Simulation summary

With r2SCAN, we obtain for an O atom (bonded to 2 In and 1 Zn; 3.65 Å from the defect) at an O vacancy holding one H (charge -1; as H on metal; the missing O was bonded to 2 In and 1 Zn; nearest metals In at 1.9 Å, In at 2.0 Å, In at 2.6 Å, Ga at 3.2 Å and Ga at 3.3 Å) in amorphous InGaZnO4 (cooled at 270 K/ps) (remark: not checked against measurements; a learned potential made the glass; metals trap two of the electrons, and in HSE06 such forms are almost never as stable as charge +1; includes a lasting rearrangement of the glass; without the cell's charged background, about 0.2 eV higher per unit of positive charge; with the core hole its sign may differ) an initial-state O 1s core-level shift (CLS) from the mean O binding energy in the defect-free film of -0.36 eV and an O 1s binding energy shift without final-state effects, relative to the same atom in the absence of the defect of 0.05 eV.